DFT results

formula	space group	system	theory	remark	maximum host-atom displacement [Å]
CaCuBi	P31m	neutral Bi-on-Ca antisite defect (BiCa), 27-site supercell	DFT (r2SCAN)	-	0.304
In₃GaSb₄	C2	neutral Sb self-interstitial (Sbᵢ), 24-site supercell	DFT (r2SCAN)	doubtful: a label or description may not fit the structure that was computed	2.708
SrLaGa₂	P-1	neutral Ga self-interstitial (Gaᵢ), 32-site supercell	DFT (r2SCAN)	-	0.473
PbCd₃S₄	Pm	neutral interstitial O (Oᵢ), 32-site supercell	DFT (r2SCAN)	-	0.378
MnPdP	P-62m	neutral interstitial H (Hᵢ), 27-site supercell	DFT (PBEsol)	-	0.136
Ga₈P₇As	Fmm2	neutral P self-interstitial (Pᵢ), 32-site supercell	DFT (r2SCAN)	-	0.723
U₃Si₂C₂	I4/mmm	neutral interstitial H (Hᵢ), 35-site supercell	DFT (PBEsol)	-	0.085
NbS2F2	P-1	neutral S interstitial, 30-atom cell	r2SCAN+D3(BJ)	-	0.564
SnZrNb2S8	P2/m	neutral Nb interstitial, 24-atom cell	r2SCAN+D3(BJ)	-	0.116
NaScPb₂O₆	R3	neutral Sc self-interstitial (Scᵢ), 30-site supercell	DFT (r2SCAN)	-	0.699
Co8Ni	I4/mmm	neutral C interstitial, 27-atom cell	DFT (PBEsol)	-	0.102
Sn₄Sb₃Te	Cmmm	neutral Sb self-interstitial (Sbᵢ), 32-site supercell	DFT (r2SCAN)	-	1.315